DD-PBE0 on HSE06 geometries gives the Ir_Ga defect in hexagonal GaN (charge 0, spin 1, about Cs symmetry, nucleus: Ir with 4 N at 2.02 to 2.13 Å, part of the defect and with the most spin) (remark: transition-metal guests' couplings missed their lab check; much of the isotropic part may be the PAW potential's error; the PAW potential made test molecules' isotropic parts too large; the orbital term is left out, and may be large; the isotropic part lacks core polarization) an isotropic ¹⁹³Ir hyperfine coupling a of -60.3 MHz.
DD-PBE0 on HSE06 geometries gives the Ir_Si defect in beta-Si3N4 (charge 0, spin 1/2, about Cs symmetry, nucleus: Ir with 5 N at 1.86 to 2.49 Å, part of the defect and with the most spin) (remark: transition-metal guests' couplings missed their lab check; much of the isotropic part may be the PAW potential's error; the PAW potential made test molecules' isotropic parts too large; the orbital term is left out, and may be large; the isotropic part lacks core polarization) an isotropic ¹⁹³Ir hyperfine coupling a of -55.2 MHz.